First-principles data

Task: estimate the rev-vdW-DF2 result for a neutral Nb vacancy (next to 4 Nb and 4 Ti) in TiNb3 (Fm-3m) (32-atom cell).
Answer: density of states within about 0.4 eV of the Fermi level 1.531 states/eV per atom

Q: What does DFT (LDA) give for Bi substituting for Sb in La4SbSe3 (I4/mmm) (1 in 5)?
A: The density of states within about 0.4 eV of the Fermi level is 0.604 states/eV per atom.

Q: What does DFT-HSE06 give for Ti6C2N (P4_2/mnm)?
A: The density of states within about 0.4 eV of the Fermi level is 0.419 states/eV per atom.

Task: estimate the DFT-r2SCAN result for a neutral Zr-on-Pb antisite in Zr2PbO2 (I4/mmm) (25-atom simulation cell) (remark: doubtful: the average over energy may be far from the value at the Fermi level itself, and can even change the other way).
Answer: density of states within about 0.4 eV of the Fermi level 0.457 states/eV per atom

Q: What does r²SCAN+SOC give for Ca4LaY3Te7S (Cm) (far pair)?
A: The density of states within about 0.4 eV of the Fermi level is 0.429 states/eV per atom.

Q: What does DFT-PBEsol give for Ge substituting for Al in Sr3Al2Si2 (C2/m) (1 in 10)?
A: The density of states within about 0.4 eV of the Fermi level is 0.374 states/eV per atom.

Task: estimate the DFT-r2SCAN result for Fe substituting for Al (4-fold site) in Hf2Zr2Al2C5 (Cm) (1 in 6).
Answer: density of states within about 0.4 eV of the Fermi level 0.330 states/eV per atom

Task: estimate the vdW-DF-C09 result for Ca2VIr3 (P6_3/mmc).
Answer: density of states within about 0.4 eV of the Fermi level 0.718 states/eV per atom